1. BaMg2AgSi (space group I4mm): PET-OMAD-S (machine-learned potential) minimum optical phonon frequency ω_min at the Γ point (imaginary modes negative) 89.07 cm-1
2. Cr2P2O7 (space group P21/c): DFT (r2SCAN) crystal density 3.633 g/cm³, average nearest-neighbor distance ⟨d_NN⟩ 1.610 Å, lattice parameter a 4.566 Å, lattice parameter b 10.26 Å, c-axis lattice parameter 5.555 Å, cell angle beta (conventional cell) 102.4 °
3. Rb2MoOCl5 (space group I4mm), +1% biaxial strain in the (110) plane: DD-r²SCANH maximum local spin moment 0.942 μ_B
4. Pd4Cu3Ge (space group I4/mmm): DFT (r2SCAN) lattice parameter a 4.323 Å, c-axis lattice parameter 11.58 Å, crystal density 10.57 g/cm³, average nearest-neighbor distance ⟨d_NN⟩ 2.592 Å, distance from germanium to the closest atom in its first coordination shell 2.592 Å, maximum distance from Ge to its first-shell neighbors 3.057 Å
5. UPd4Al (space group F-43m): DFT (r2SCAN) V/N 17 Å^3/atom
6. Mg3Al2O6 (space group R3m): r²SCAN+rVV10 conduction-band effective mass 0.36 m_0
7. B3Al5Sb7As (space group R3m): hybrid DFT (HSE06) computed minimum direct band gap 0.342 eV
8. Pb2CrWO6 (space group Fm-3m), +0.8% uniaxial strain along [110]: DFT (r2SCAN) crystal density 9.999 g/cm³, average nearest-neighbor distance ⟨d_NN⟩ 2.131 Å, distance from oxygen to the closest atom in its first coordination shell 1.959 Å, maximum distance from O to its first-shell neighbors 1.996 Å, ⟨ε_⊥⟩ -0.259 %
9. α-As, biaxial ε_∥ = +1.2%, (0001) plane: DFT (LDA) minimum optical phonon frequency ω_min at the Γ point (imaginary modes negative) 152.1 cm-1
10. MoW2S8 (space group P-3m1): rev-vdW-DF2 V/N 22 Å^3/atom
11. VMnFe (space group P4/nmm): MACE-MPA-0 (machine-learned potential) (remark: without LO-TO splitting) highest phonon wavenumber at q = 0 (without LO–TO splitting) 276 cm-1
12. Ru2Rh2Co (space group R3m): MACE-MPA-0 (machine-learned potential) V/N 14 Å^3/atom